First-principles data

B4PAsSb2 (R3m) was studied in evGW0@PBEsol, where its calculated energy gap equals 1.03 eV. TiO (P6̄m2) was studied in AM05, where its calculated energy gap equals 0.00 eV. Within SCAN+rVV10, KCdSbBrCl₅ (P1) is found to have a calculated energy gap of 3.57 eV. Within GW (G0W0@r2SCAN), Bi4S3OCl4 (P3m1) is found to have a calculated energy gap of 2.51 eV.